- a-InGaZnO (In:Ga:Zn = 10:1:1), O atom (bonded to 3 In and 1 Zn; 2.46 Å from the defect) at an O vacancy (charge +2; the missing O was bonded to 3 In and 1 Zn; nearest metals In at 2.0 Å, Zn at 2.2 Å, In at 2.2 Å, In at 2.9 Å and Zn at 3.1 Å): r2SCAN (remark: not checked against measurements; a learned potential made the glass; includes a lasting rearrangement of the glass; without the cell's charged background, about 0.2 eV higher per unit of positive charge; with the core hole its sign may differ) initial-state oxygen 1s core-electron binding energy minus its mean value in the film without defects 0.38 eV, initial-state O 1s core-level shift (CLS) from the same atom's binding energy in the pristine structure 0.43 eV
- a-InGaZnO (In:Ga:Zn = 2:1:3), O atom (bonded to 1 Ga and 3 Zn; 3.86 Å from the defect) at interstitial H (charge -1; as a hydroxyl; nearest metals Zn at 2.5 Å, In at 2.5 Å, Zn at 2.5 Å, Zn at 2.6 Å and In at 2.7 Å): r2SCAN (remark: not checked against measurements; a learned potential made the glass; it may ionize in a larger cell; metals trap two of the electrons, and in HSE06 such forms are almost never as stable as charge +1; without the cell's charged background, about 0.2 eV higher per unit of positive charge; with the core hole its sign may differ) initial-state oxygen 1s core-electron binding energy minus its mean value in the film without defects -0.24 eV, initial-state O 1s core-level shift (CLS) from the same atom's binding energy in the pristine structure -0.20 eV
- amorphous indium zinc oxide with an atomic In:Zn ratio of 5:1, O atom (bonded to 3 In; to 4 In without the defect; 2.87 Å from the defect) at interstitial H (charge -1; as H on metal; nearest metals In at 1.9 Å, In at 1.9 Å, In at 3.2 Å, In at 3.2 Å and In at 3.5 Å): r2SCAN (remark: not checked against measurements; a learned potential made the glass; usually not the lowest form at this charge; includes a lasting rearrangement of the glass; without the cell's charged background, about 0.2 eV higher per unit of positive charge; with the core hole its sign may differ) initial-state oxygen 1s core-electron binding energy minus its mean value in the film without defects -0.15 eV, initial-state O 1s core-level shift (CLS) from the same atom's binding energy in the pristine structure -0.33 eV
- amorphous Ga-Zn oxide (Ga:Zn = 2:1), O atom (bonded to 2 Ga and 1 Zn; 2.45 Å from the defect) at an O vacancy with one H 3.0 Å away (charge -1; as H on metal; the missing O was bonded to 2 Ga and 2 Zn; the metals nearest to the vacant site are Ga at 1.1 Å, Ga at 1.7 Å, Zn at 2.5 Å, Ga at 3.2 Å and Zn at 3.4 Å): r2SCAN (remark: not checked against measurements; a learned potential made the glass; metals trap two of the electrons; includes a lasting rearrangement of the glass; without the cell's charged background, about 0.2 eV higher per unit of positive charge; with the core hole its sign may differ) initial-state oxygen 1s core-electron binding energy minus its mean value in the film without defects -0.12 eV, initial-state O 1s core-level shift (CLS) from the same atom's binding energy in the pristine structure -0.28 eV